At the harmonic transition-state theory on rev-vdW-DF2 level, the reaction Ni(iPr-dad)* → Ni* + iPr-dad* on Ni/Si-terminated NiSi(010) (axes b < a < c) (iPr-dad: 1,4-diisopropyl-1,4-diazabutadiene) (remark: this method missed its lab check on barriers; the surface itself rearranges) shows a log10 k_fwd (s⁻¹) at 200 °C of 8.2, a log10 k_fwd (s⁻¹) at 300 °C of 9.0 and a log10 k_fwd (s⁻¹) at 400 °C of 9.5.